Simulation summary

Crystal & Space group & Case & Method & Remark & Result \\
\hline
Rb$_{2}$V$_{2}$Br$_{5}$Cl & #38 & - & DFT (r2SCAN) & not the ground state; without LO-TO splitting & highest zone-center phonon frequency 293 cm⁻¹ \\
B$_{5}$P$_{3}$Sb$_{2}$ & #160 & +3% (0001) biaxial strain & DFT-LDA & - & volume 15 Å³ per atom \\
AgLa & Pm-3m & on the lattice of MgLa & HSE03 & - & density of states within about 0.2 eV of the Fermi level 0.794 states/eV per atom; mean Fermi velocity 5.448 10⁵ m/s \\
Gd$_{6}$TeO$_{12}$ & #148 & - & HSEsol & - & elastic constant C33 266.0 GPa; elastic constant C44 76.91 GPa; largest spin moment on one atom 6.909 μB; Poisson's ratio (Hill average) 0.296; longitudinal speed of sound in a polycrystal 5.654 km/s; transverse speed of sound in a polycrystal 3.041 km/s \\